{"formula": "CuZn2AlSe4", "sg": "No. 121", "xc": "DFT-r2SCAN", "work of adhesion to Ag(111) by r2SCAN [J/m²]": 0.53, "energy of the interface with Ag(111) by r2SCAN [J/m²]": 0.86, "wetting ratio with Ag(111) by r2SCAN": 0.29}
{"formula": "BaCdO2", "sg": "No. 152", "case": "partner: Ag(111), face: (0 1 2)", "xc": "DFT-r2SCAN", "work of adhesion to Ag(111) by r2SCAN [J/m²]": 0.71}
{"formula": "Zn2GaO2N", "sg": "No. 36", "xc": "DFT-r2SCAN", "work of adhesion to Ag(111) by r2SCAN [J/m²]": 0.65, "energy of the interface with Ag(111) by r2SCAN [J/m²]": 1.20, "wetting ratio with Ag(111) by r2SCAN": 0.36}
{"formula": "wurtsalt ZnZrN2", "xc": "DFT-r2SCAN", "work of adhesion to Ag(111) by r2SCAN [J/m²]": 0.89, "energy of the interface with Ag(111) by r2SCAN [J/m²]": 1.62, "wetting ratio with Ag(111) by r2SCAN": 0.49}
{"formula": "BaTe2", "sg": "I4/mcm", "xc": "DFT-r2SCAN", "work of adhesion to Ag(111) by r2SCAN [J/m²]": 0.62, "energy of the interface with Ag(111) by r2SCAN [J/m²]": 0.66, "wetting ratio with Ag(111) by r2SCAN": 0.34}
{"formula": "rock-salt BaO", "sg": "Fm-3m", "xc": "DFT-r2SCAN", "work of adhesion to Ag(111) by r2SCAN [J/m²]": 0.32, "energy of the interface with Ag(111) by r2SCAN [J/m²]": 0.96, "wetting ratio with Ag(111) by r2SCAN": 0.18}
{"formula": "ZnIn2SnO6", "sg": "R3", "xc": "DFT-r2SCAN", "work of adhesion to Ag(111) by r2SCAN [J/m²]": 0.83}